DFT results

At the HSE06 on r2SCAN geometries level, an In atom (bonded to 4 O; to 5 O without the defect; 3.09 Å from the defect) at an O vacancy holding one H (charge -1; as H on metal; the missing O was bonded to 1 In, 1 Ga and 2 Zn; nearest metals Ga at 1.7 Å, Zn at 2.0 Å, Zn at 2.4 Å, In at 3.1 Å and Ga at 3.2 Å) in amorphous InGaZnO4 (remark: such values missed their lab check, which had only other elements; a learned potential made the glass; it may ionize in a larger cell; metals trap two of the electrons, and in HSE06 such forms are almost never as stable as charge +1) shows a ¹¹⁵In NMR quadrupolar coupling parameter C_Q of -215 MHz.